First-principles data

Th3Pd5 (space group P-62m) was studied in r2SCAN+rVV10, where its formation energy equals -0.87 eV per atom. Within r2SCAN+rVV10, sinhalite (MgAlBO4) is found to have a formation energy of -3.08 eV per atom. Al3O3N (space group R-3m) was studied in r2SCAN, where its formation energy equals -2.77 eV per atom. NbVO5 (space group P21/m) was studied in r2SCAN+D4, where its formation energy equals -2.69 eV per atom. Within r2SCAN+rVV10, HfOCl2 (space group Immm) is found to have a formation energy of -2.63 eV per atom. Within r2SCAN+rVV10, silver bismuth telluride (AgBiTe2) (space group R-3m) is found to have a formation energy of -0.18 eV per atom. Within r2SCAN+rVV10, Ca5Pt3Au2As5 (space group P-6m2) is found to have a formation energy of -1.04 eV per atom. V2Re2RuSi (space group Cmmm) was studied in r2SCAN, where its formation energy equals -0.49 eV per atom. YZr2As3 (space group P-3m1) was studied in r2SCAN+rVV10, where its formation energy equals -1.48 eV per atom. Hg2UO4 (space group R-3m) was studied in r2SCAN+rVV10, where its formation energy equals -1.98 eV per atom. Within HSE06, RbMg2Ta3O10 (space group P4/mmm) is found to have a formation energy of -2.63 eV per atom. Within r2SCAN, Li4SCl2 (space group R-3m) is found to have a formation energy of -1.80 eV per atom.